Calculated properties

Crystal, System, Theory, Remark, Reverse activation energy relative to the adsorbed products [eV]
hydroxylated (101) face of α-cristobalite (SiO2) bearing 4.9 Q³ silanols per nm², "etch step (*O)2SiF2 + HCl(g) + NH3(g) → (*O)SiClF2 + *OH + NH3(g) (HCl breaking the Si-O back bond, with NH3 as the proton's relay; once the site has reacted with 1 HF), 1.63 nm² surface cell", r²SCAN+rVV10, this method missed its lab check on barriers; a higher saddle may lie on the way; the saddle covers only a later part of the step; the saddle covers only part of the step, 0.06